{"formula": "ordered In0.125Al0.875N", "sg": "Cm", "case": "B replacing Al, ordered alloy, Wyckoff position 4b, coordinated by 4 N at an average distance of 1.89 Å", "xc": "r2SCAN meta-GGA", "no. of unpaired e⁻ (charge +1)": 1, "no. of unpaired e⁻ (charge 0)": 0.0, "on-site magnetic moment of B in the +1 charge state, integrated over the PAW sphere [Bohr magnetons]": -0.01}
{"formula": "amorphous InGaZnO4 of low density (5.24 g/cm³)", "case": "O atom (neighbours Zn at 1.95 Å (which has 4 O), Ga at 1.96 Å (4 O), In at 2.11 Å (5 O), In at 2.26 Å (6 O); 2.46 Å from the defect) at interstitial H (charge -1; as H on metal; nearest metals Ga at 1.6 Å, Ga at 1.8 Å, Ga at 2.6 Å, Zn at 2.7 Å and Zn at 3.4 Å)", "xc": "HSE06 on r²SCAN geometries", "remark": "such values missed their lab check; a learned potential made the glass; usually not the lowest form at this charge", "¹⁷O NMR quadrupolar coupling parameter C_Q [MHz]": 3.64, "quadrupole asymmetry parameter η": 0.24}
{"formula": "Sn(NMe2)4 adsorbed on hydroxylated monoclinic ZrO2(-111), with 4.5 bridging OH per nm²", "case": "coverage 0.75 per nm², intact", "xc": "r²SCAN+rVV10", "remark": "not checked against measurements; a bond of the surface opens", "adsorption energy (negative if bound) [eV]": -2.29}
{"formula": "β-trisilicon tetranitride", "case": "pair made of a Si-on-N antisite and an O interstitial, charge 0, spin 1/2, on the N site with 3 Si at a mean 1.74 Å, about C1 symmetry, nucleus: O with 2 Si at 1.63 to 1.65 Å, part of the defect, 2.8 Å from the atom with the most spin", "xc": "HSE06 hybrid DFT", "remark": "this charge is never the stable one", "isotropic ¹⁷O hyperfine constant A_iso [MHz]": -18.7, "axial component of the ¹⁷O hyperfine tensor, (A∥ − A_iso)/2 [MHz]": -6.51, "e²qQ/h for ¹⁷O [MHz]": -5.47, "η": 0.41, "∫(ρ↑ − ρ↓) dV over the atom's Voronoi cell [electrons]": 0.044, "net s-electron spin within the atom's projector augmented-wave sphere [electrons]": 0.002}
{"formula": "amorphous HfO2 film surface with an areal OH density of 6.7/nm²", "case": "reaction O-H* + Ru(EtCp)2 → O-Ru(EtCp)* + EtCpH (Ru(EtCp)2 = bis(ethylcyclopentadienyl)ruthenium), 1.19 nm² supercell, gas pressure 10 Pa", "xc": "transition-state theory on rev-vdW-DF2//r²SCAN+rVV10", "remark": "this method missed its lab check on sticking probabilities; one patch of a glass that a learned potential made", "log10 of the reverse rate constant in s⁻¹ at 250 °C": 6.5, "log10 of the reaction probability per surface collision at 250 °C": -14.3}
{"formula": "reaction Zn(Me-amd)(C2H5)* → Zn(C2H5)* + Me-amd* on Ru(0001)", "case": "Me-amd: N,N'-dimethylacetamidinate", "xc": "r²SCAN+rVV10//rev-vdW-DF2", "remark": "the same calculation in rev-vdW-DF2 missed its lab check; no saddle, as the path falls straight to the products; a reactant or product has no intact minimum", "barrier along the proposed path, relative to the gas-phase reactant [eV]": -3.69}
{"formula": "[NiF2(OH)(H2O)3]⁻ in aqueous solution", "case": "octahedrally coordinated, triplet spin state", "xc": "ωB97M-V/SMD//B3LYP-D4 with 12 explicit outer waters", "net intrinsic atomic orbital charge of the outer-sphere water molecules [e]": -0.32}
{"formula": "the gas-phase reaction InCl2I → InClI + Cl", "xc": "a collision-limit estimate on ωB97M-V//PBE0-D3(BJ)", "remark": "not checked against measurements", "upper limit of log10 k∞ (k∞ in s⁻¹) at 200 °C": -22.4, "upper limit of log10 k∞ (k∞ in s⁻¹) at 300 °C": -15.5, "upper limit of log10 k∞ (k∞ in s⁻¹) at 400 °C": -10.6}